First-principles data

1. L12 TiRh3, uniaxial [001] strain of +3%, laterally clamped: rSCAN D(E) averaged from about 0.2 eV below to about 0.2 eV above EF 0.918 states/eV per atom, Fermi-surface average of vF 4.078 10⁵ m/s, energy difference ΔE with respect to the unstrained lattice 13.97 meV atom⁻¹, longitudinal stress in uniaxial tension (+) or compression (−) 10.50 GPa